1. Ba2TiMnO6 [Fm-3m]: PBE (remark: not the ground state) calculated energy band gap 1.18 eV
2. ordered Mg0.5Zn0.5O [C2/m]: PBEsol mean atomic volume 9.5 Å³/atom
3. Ta3VS10 [Amm2]: PBEsol calculated min. direct gap 0.332 eV
4. Gd2Rh5C4 [Fmmm]: PBE+U maximum local spin moment 7.000 Bohr magnetons